Computed values

Fe₅Co₃Pd₂ [P4/mmm] / WC / magnetic moment per atom: 1.94 μB/atom
CoFe [R-3m] / PBEsol / magnetic moment per atom: 1.94 μB/atom [experiment: CoFe (Pm-3m): saturation moment per atom = 2.5 μB (0 K)]